Simulation summary

With rev-vdW-DF2, we obtain for BuPO3H2 adsorbed on bare RuO2(110) (coverage 0.85 per nm², reacted: split into C4H10PO3 (on Ru) and H (on O), 1 O-H bond opened) (remark: the same calculation in r2SCAN+rVV10 missed its lab check; other products may be lower) a reactive adsorption energy from the gas (negative if exothermic) of -3.52 eV. With ωB97M-V//r2SCAN+rVV10, we obtain for Si2Cl6 on clean α-Al2O3(0001) (coverage 0.73 per nm², reacted: split into Si2Cl5 (on Al and O) and Cl (on Al), 2 Si-Cl bonds opened and 1 Si-Cl bond formed) (remark: not checked against measurements; other products may be lower) a reactive adsorption energy from the gas (negative if exothermic) of -3.40 eV. Calculations on NF3 on the (101) surface of α-cristobalite SiO2 carrying 4.9 Si–CH3 groups per nm² (coverage 0.61 per nm², reacted: split into CH3NF2 (with CH3 from the surface, unbound) and F (on Si), 1 F-N bond opened) with HSE06-D3//r2SCAN+rVV10 (remark: not checked against measurements; other products may be lower) yield a reactive adsorption energy from the gas (negative if exothermic) of -3.39 eV. Calculations on GaEt3 adsorbed on bare Ge(100), with buckled dimers (p(2×2)) (coverage 0.78 per nm², reacted: split into GaC4H10 (on Ge) and C2H5 (on Ge), 1 Ga-C bond opened) with RPBE-D3//r2SCAN+rVV10 (remark: the same calculation in r2SCAN+rVV10 missed its lab check; other products may be lower) yield a reactive adsorption energy from the gas (negative if exothermic) of -1.85 eV. With vdW-DF2, we obtain for Sn(NMe2)4 adsorbed on Ru(0001), with a quarter layer of O in hcp hollows (2×2) (coverage 0.99 per nm², reacted: split into SnC6H18N3 (on Ru) and C2H6N (on Ru), 1 Sn-N bond opened) (remark: not checked against measurements; other products may be lower) a reactive adsorption energy from the gas (negative if exothermic) of -2.56 eV. Calculations on GaEt3 adsorbed on bare amorphous InGaZnO4 (coverage 0.86 per nm², reacted: split into GaC4H10 (on O) and C2H5 (on Ga), 1 Ga-C bond opened) with RPBE-D3//r2SCAN+rVV10 (remark: not checked against measurements; one small patch, and a learned potential made the glass; other products may be lower) yield a reactive adsorption energy from the gas (negative if exothermic) of -2.62 eV. With RPBE, we obtain for HBr on clean W(110) (coverage 0.88 per nm², reacted: split into Br (on W) and H (on W), 1 Br-H bond opened) (remark: the same calculation in r2SCAN+rVV10 missed its lab check; other products may be lower) a reactive adsorption energy from the gas (negative if exothermic) of -2.38 eV. Calculations on CF3COOH adsorbed on an amorphous Si2N2O surface terminated with 1.7 NH2, 3.4 OH and 3.4 NH groups per nm² (coverage 0.85 per nm², reacted: 1 of its O on 1 Si, 1 of its C on 1 N, inserted into a surface bond, and in the surface 1 Si-N bond opened) with RPBE-D3//r2SCAN+rVV10 (remark: not checked against measurements; one small patch, and a learned potential made the glass; the surface is metastable, as it has a lower form; other products may be lower) yield a reactive adsorption energy from the gas (negative if exothermic) of -0.76 eV. With HSE06-D3//r2SCAN+rVV10, we obtain for N2O adsorbed on Si(100)-(2×1), with one H on each dimer atom (coverage 0.85 per nm², reacted: split into N2 (unbound) and O (on Si), 1 N-O bond opened) (remark: not checked against measurements; other products may be lower) a reactive adsorption energy from the gas (negative if exothermic) of -4.53 eV. Calculations on SF6 on the Ti-ended clean TiN(111) slab (coverage 1.08 per nm², reacted: split into SF (on Ti) and 5 × F (on Ti), 5 S-F bonds opened) with vdW-DF2 (remark: the same calculation in r2SCAN+rVV10 missed its lab check; other products may be lower) yield a reactive adsorption energy from the gas (negative if exothermic) of -21.73 eV. With r2SCAN+rVV10, we obtain for O2 adsorption on Si0.5Ge0.5(100), each dimer OH-terminated at Si and H-terminated at Ge, in an alternating (zigzag) arrangement along the row (coverage 0.82 per nm², reacted: 2 of its O on 1 Si, inserted into a surface bond, and in the surface 1 Si-Si bond opened) (remark: not checked against measurements; one random arrangement of the alloy; other products may be lower) a reactive adsorption energy from the gas (negative if exothermic) of -2.44 eV. With rev-vdW-DF2//r2SCAN+rVV10, we obtain for H2S adsorbed on bare amorphous HfO2 (coverage 0.84 per nm², reacted: split into SH (on Hf) and H (on O), 1 S-H bond opened) (remark: not checked against measurements; one small patch, and a learned potential made the glass; other products may be lower) a reactive adsorption energy from the gas (negative if exothermic) of -1.84 eV. With HSE06-D3//r2SCAN+rVV10, we obtain for HF adsorbed on hydroxylated bixbyite Y2O3(111), with 3.1 bridging OH per nm² (coverage 0.52 per nm², reacted: split into F (on Y) and H (on O), 1 F-H bond opened) (remark: not checked against measurements; other products may be lower) a reactive adsorption energy from the gas (negative if exothermic) of -2.28 eV. Calculations on SiH2Cl2 on clean Rh(111) (coverage 1.01 per nm², reacted: split into SiCl2 (on Rh) and 2 × H (on Rh), 2 Si-H bonds opened) with vdW-DF2 (remark: the same calculation in r2SCAN+rVV10 missed its lab check) yield a reactive adsorption energy from the gas (negative if exothermic) of -1.74 eV. Calculations on SiCl4 adsorbed on bare zinc-blende ZnS(110) (coverage 0.82 per nm², reacted: split into SiCl3 (on S and Zn) and Cl (on Zn), 1 Si-Cl bond opened) with ωB97M-V//r2SCAN+rVV10 (remark: the same calculation in r2SCAN+rVV10 missed its lab check; other products may be lower) yield a reactive adsorption energy from the gas (negative if exothermic) of -0.75 eV. With RPBE-D3//r2SCAN+rVV10, we obtain for GaMe3 adsorbed on fluorinated bixbyite In2O3(111), with 10.1 F per nm² (coverage 0.56 per nm², reacted: split into GaC2H6 (on F) and CH3 (on In), 1 Ga-C bond opened) (remark: not checked against measurements; one of several forms of this termination; other products may be lower) a reactive adsorption energy from the gas (negative if exothermic) of -2.03 eV. Calculations on NF3 adsorbed on hydroxylated monoclinic ZrO2(-111), with 4.5 bridging OH per nm² (coverage 0.75 per nm², reacted: split into NO (with O from the surface, unbound) and 3 × F (on Zr), 3 F-N bonds opened) with ωB97M-V//r2SCAN+rVV10 (remark: not checked against measurements; other products may be lower) yield a reactive adsorption energy from the gas (negative if exothermic) of -5.42 eV. Calculations on CF2 on anatase TiO2(101) after fluorination to 5.2 terminal and 5.2 bridging F per nm² (coverage 0.86 per nm², reacted: CF3 (with F from the surface, on Ti)) with r2SCAN+rVV10 (remark: not checked against measurements; other products may be lower) yield a reactive adsorption energy from the gas (negative if exothermic) of -0.67 eV. With HSE06-D3//r2SCAN+rVV10, we obtain for SiH2Cl2 on OH-terminated hexagonal La2O3(0001) with 10.0 OH per square nanometre (coverage 0.83 per nm², reacted: split into SiH2 (on O) and 2 × Cl (on La), 2 Si-Cl bonds opened) (remark: not checked against measurements; one of several forms of this termination; the surface is metastable, as it has a lower form; other products may be lower) a reactive adsorption energy from the gas (negative if exothermic) of -3.62 eV. Calculations on AlMe2Cl adsorbed on bare wurtzite ZnO(10-10) (coverage 0.75 per nm², reacted: split into AlCH3Cl (on O and Zn) and CH3 (on Zn), 1 Al-C bond opened) with HSE06-D3//r2SCAN+rVV10 (remark: not checked against measurements; counts from the monomer, though the vapour can be largely dimers; other products may be lower) yield a reactive adsorption energy from the gas (negative if exothermic) of -3.25 eV. Calculations on InEt3 adsorbed on bare β-Ga2O3(010) (coverage 0.73 per nm², reacted: split into InC4H10 (on O) and C2H5 (on Ga), 1 In-C bond opened) with rev-vdW-DF2//r2SCAN+rVV10 (remark: not checked against measurements; the surface is metastable, as it has a lower form; other products may be lower) yield a reactive adsorption energy from the gas (negative if exothermic) of -3.41 eV. Calculations on GeBr4 adsorbed on bare Cu(111) (coverage 1.14 per nm², reacted: split into GeBr2 (on Cu) and 2 × Br (on Cu), 2 Br-Ge bonds opened) with vdW-DF2 (remark: the same calculation in r2SCAN+rVV10 missed its lab check) yield a reactive adsorption energy from the gas (negative if exothermic) of -2.52 eV. With r2SCAN+rVV10, we obtain for W(CO)6 on clean Ir(111) (coverage 0.98 per nm², reacted: split into WC4O4 (on Ir) and 2 × CO (on Ir), 2 W-C bonds opened) (remark: this method missed its lab check; other products may be lower) a reactive adsorption energy from the gas (negative if exothermic) of -4.63 eV. Calculations on trisilylamine adsorbed on bare cubic TaN(100), distorted (coverage 0.65 per nm², reacted: split into SiH2 (on N and Ta), 3 × H (on Ta) and Si2NH4 (on N and Ta), 3 Si-H and 1 Si-N bonds opened) with rev-vdW-DF2 (remark: the same calculation in r2SCAN+rVV10 missed its lab check; the thin slab distorts; the surface is metastable, as it has a lower form; other products may be lower) yield a reactive adsorption energy from the gas (negative if exothermic) of -3.31 eV.